When the (100) surface of K2MgGeS4 (C2) (3.5 Å film) is calculated with r2SCAN+D3(BJ), the surface energy is 0.43 J/m². When the (110) surface of MgAgBi (F-43m) (21.1 Å film) is calculated with GGA-PBEsol, the surface energy is 0.62 J/m².